We ran DFT (r2SCAN) on CsIn₂ (Imma) and found that its ρ_calc is 5.475 g/cc, its mean NN distance is 3.301 Å, its lattice parameter along the a axis is 5.378 Å, its lattice parameter b is 9.480 Å, its length of lattice vector c is 8.627 Å and its average distance from the In site to its 4 nearest neighbors is 3.127 Å.
When SiSn (Imm2) (-3% axial strain in the [001] direction) is calculated with GFN1-xTB (tight binding), the E_strained − E_unstrained is 3.593 meV/atom and the longitudinal stress in uniaxial tension (+) or compression (−) is -1.297 GPa.
We ran DFT (LDA) on SnHgSe2 (Pmmn) and found that its spectral reflectance at 589 nm is 56.22 %, its optical constant n at 589 nm is 4.202, its optical constant n at 193 nm is 1.298, its optical constant k at λ = 193 nm is 1.807 and its min. optical phonon freq. at Γ (imag. as negative) is -45.51 cm^-1.
We ran N12 on CaS₂ (Immm) and found that its polycrystalline transverse sound velocity is 2.503 km/s and its Debye temperature from elastic wave velocities is 296.4 K.
We ran DFT-PBEsol on KLiCdO₂ (P3m1) and found that its average volume per atom is 14.4 Å³ per atom.
We ran hybrid DFT (HSE06) on Na₂TaBiO₆ (R3) and found that its calculated lowest direct bandgap is 3.076 eV.
When Tl₂PbGeBr₆ (R3) is calculated with DD-PBE0, the calculated bandgap energy is 3.31 eV.
When Ti₃Sn (P4/mmm) is calculated with DFT (r2SCAN), the formation energy per atom is -0.30 eV per atom.
We ran DFT (LDA) on Mg₂ZrGeN₄ (Pmn2₁) and found that its average volume per atom is 12.6 Å³ per atom.
We ran DFT (r2SCAN) on Pd₃PtAl₈ (Pm3̄m) and found that its average volume per atom is 17.1 Å³ per atom.
We ran MACE-MPA-0 (machine-learned potential) on Rh₃PtGa₂ (P2/m) (+3% biaxial strain in (001), no Poisson relaxation) (remark: without LO-TO splitting) and found that its highest-frequency Γ mode without LO–TO splitting is 192 cm^-1.
We ran MACE-MPA-0 (machine-learned potential) on ScNi4Cu (F-43m) (at 2 GPa) (remark: without LO-TO splitting) and found that its highest-frequency Γ mode without LO–TO splitting is 348 cm^-1.
When BaPdAlSi₂ (I4mm) is calculated with DFT-PBEsol, the in-plane ρλ product is 18.61 10⁻¹⁶ Ω m², the c-axis resistivity–mean free path product is 17.57 10⁻¹⁶ Ω m², the polycrystalline Poisson's ratio ν (Hill average) is 0.268, the polycrystalline longitudinal sound velocity is 5.130 km/s, the polycrystalline transverse sound velocity is 2.890 km/s and the Debye temperature from elastic wave velocities is 351.9 K.
When ThSe₂Cl₂ (C2/m) (-1.5% biaxial strain parallel to (001)) is calculated with MACE-MPA-0+D3(BJ) (machine-learned potential), the min. optical phonon freq. at Γ (imag. as negative) is 52.12 cm^-1.
We ran DFT-PBEsol on Ti₂PtPdGa₂ (P6̄m2) (at 4 gigapascals) and found that its lattice parameter along the a axis is 4.346 Å, its length of lattice vector c is 5.324 Å, its ρ_calc is 10.23 g/cc, its mean NN distance is 2.557 Å, its shortest Ti nearest-neighbour distance is 2.654 Å and its d_max from Ti to its first coordination shell is 2.842 Å.
When KCdClBr₂ (P2₁/m) is calculated with r2SCAN+D3(BJ)-ATM, the average volume per atom is 30.0 Å³ per atom.